DFT results

## H interstitial in 2:3:1 (In:Ga:Zn) amorphous In-Ga-Zn oxide, structure 1, 174 atoms per cell
r2SCAN + transition-state theory results
remark: a learned potential made the glass; the activation energy is too high, to judge by measurements
effective activation energy of defect diffusion, charge state +1, 100 to 400 °C: 1.26 eV
log10 of the diffusion pre-exponential factor D0 in cm²/s, charge state +1, 100 to 400 °C: -0.8

## reaction Rh(C2H4)2(Cp)* → Rh(cyclo[CCHCHCHCH])(C2H4)2* + H* on Al/Rh-terminated RhAl(110)
optB88-vdW//rev-vdW-DF2 results
remark: the same calculation in rev-vdW-DF2 missed its lab check
forward activation barrier from the adsorbed reactant: 0.57 eV
Ea,app (from the gas-phase reactant): -0.28 eV

## Ag (space group Fm-3m), isolated 1.42 nm thick (111) slab, 6 ML, T = 300 K, I ∥ [1-21]
PBEsol on rescaled r2SCAN geometries results
remark: not checked against measurements
ballistic conductance per unit width at E − EF = -0.2 eV: 15.5 G₀/nm
ballistic conductance per unit width at E − EF = -0.1 eV: 15.4 G₀/nm
ballistic conductance per unit width at E − EF = +0.1 eV: 15.9 G₀/nm
ballistic conductance per unit width at E − EF = +0.2 eV: 16.2 G₀/nm

## clean Ru(0001), tricarbonyl(2,3-dimethylbutadiene)ruthenium adsorbed on a full inhibitor layer of aniline (bound by aniline → C6H6N* + ½ H2; 1.9 per nm²), lateral cell area: 1.57 nm²
transition-state theory on optB88-vdW//r2SCAN+rVV10 results
remark: not checked against measurements; it binds more strongly between the inhibitors; with estimated vibrations
Arrhenius activation energy for molecular desorption (250 °C): 0.83 eV
base-10 logarithm of the rate constant for desorption of the intact molecule in s⁻¹ at 150 °C: 8.5
base-10 logarithm of the rate constant for desorption of the intact molecule in s⁻¹ at 250 °C: 10.4
base-10 logarithm of the rate constant for desorption of the intact molecule in s⁻¹ at 350 °C: 11.7

## HfZrO4 (space group Pc), F on O's site next to a vacancy of O, polar orthorhombic phase, Hf and Zr in alternate (001) planes, charge 0, spin 1/2, on the O site with 2 Hf and 1 Zr at a mean 2.11 Å and the O site with 2 Hf and 2 Zr at a mean 2.19 Å, about C1 symmetry, nucleus: Zr with 7 O at 2.03 to 2.30 Å, 3.56 Å from the atom with the most spin
PBEsol on HSE06 geometries results
remark: hardly checked against measurements for such a metal; much of the isotropic part may be the PAW potential's error; the isotropic part is numerically unsure by about 3 MHz; the orbital term is left out, and may be large; the isotropic part lacks core polarization
⁹¹Zr Fermi contact term A_iso: -8.41 MHz

## zinc-blende AlAs (space group F-43m), Li on Al's site, charge -2, no free-carrier scattering, 1e20 defects/cm³
r2SCAN + T-matrix and Boltzmann transport results
remark: this method missed its lab check on dopants that give free carriers; the defect's scattering is probably a little low; the change in the bonds probably reaches beyond the atoms calculated
κ_lat at 300 K with the defect modeled as a pure force-constant perturbation: 37.6 W/(m·K)

## silicon (001) (clean, 2x1 reconstruction), band of the antisymmetric Si-H stretch of SiH3 bonded to Si (one mode per cell) at the reacting site after the step Si2H6(g) → Si2H5* + H* (at the two atoms of one dimer (bare Si and bare C)), lateral cell size 2.4 nm²
r2SCAN+rVV10 results
remark: the product may have lower forms
harm. freq.: 2214 cm^-1
ν_anh (Morse estimate): 2137 cm^-1
vibrational wavenumber in the harmonic approximation with hydrogen exchanged for deuterium: 1598 cm^-1

## amorphous AlOF (a-AlOF), reaction Al(CH3)3* → Al vacancy + Al(CH3)3(g) at a top Al atom (originally bonded to 4 F and 2 O), rebuilt surface structure, A_cell = 1.39 nm²
rev-vdW-DF2//r2SCAN+rVV10 results
remark: not checked against measurements; a state may be metastable; one site of one small amorphous model
desorption energy (E_des) of the etch product: 2.03 eV

## hydrogenated amorphous silicon carbide (SiC:H) with 42% H (modelled as Si40C44H60), reaction Si-C + H2O → Si-OH + H-C of one molecule with one Si-C bond, at one 1.9 Å bond picked for a low transition state, with the attacked Si bonded to 4 C, and the leaving C to 4 Si at angles of 86°, 121° and 122° to the bond, in the product
r2SCAN+rVV10 results
remark: the glass is a bond-switching model
net atomic charge on the attacked Si (Bader): 2.86 e
Bader effective charge of the departing C atom: -2.19 e
Bader charge of the oxygen from the molecule: -1.42 e
transferred-H Bader charge: 0.11 e

## gas-phase dissociative ionization e⁻ + HfCl3(NEt2) → HfCl3 + NEt2⁺ (rearranged) + 2 e⁻
ωB97M-V//ωB97X-D3(BJ) results
remark: not checked against measurements
thermochemical reaction threshold ΔE(0 K): 9.32 eV

## bare Cu(111), ordered monolayer of the phosphonic acid C6H2F5O3P (R-PO(OH)2 → RPO3H* + ½ H2, R = pentafluorophenyl), 3.04 molecules per nm², 1 per cell
optB88-vdW on rev-vdW-DF2 geometries results
remark: not checked against measurements; noisy by about 0.05 eV
bare-substrate work function: 5.07 eV

## cubic BAs (space group F-43m), Fe on B's site, charge +1
HSE06 results
remark: from a small supercell, whose images affect the defect strongly
isotropic on-site force constant of Fe: 21.1 eV/Å²